According to r2SCAN+rVV10, O8Pb3Sb2 in C2/m ((001)-plane biaxial strain: +3%, cell clamped out of plane) (remark: doubtful) has a hole eff. mass (directional harmonic avg.) of 1.516 m_e.